Calculations on monoclinic PtLiF5 (C2/c) with r2SCAN meta-GGA yield an energy separation ΔE to the next valence band of 0.00 eV. With r2SCAN+U, we obtain for monoclinic Co3CrP4O16 (Pm) an effective valence band density of states (300 K) of 3.4e+20 cm⁻³, a ΔE to next VB (same spin) of 0.02 eV and an E_VBM − E_VBM(opposite spin) of 0.64 eV.